crystal, theory, "d_min(C–Ir), adsorbate C to surface Ir [Å]", longest C-C bond length in the adsorbate [Å], adsorbate C–H bond length [Å], adsorbate C–O bond length [Å]
CCHCCHCO on Ir(111), rev-vdW-DF2, 1.97, 1.51, 1.10, 1.21